## clean monoclinic HfO₂(001) surface, intact adsorbed GeH4, surface concentration Γ = 0.95 nm⁻²
r2SCAN on r2SCAN+rVV10 geometries results
remark: the surface is metastable, as it has a lower form; at best metastable, as a reacted form is lower
shift of the vacuum level by the adsorbate (relative to the adsorbate-free surface): -0.54 eV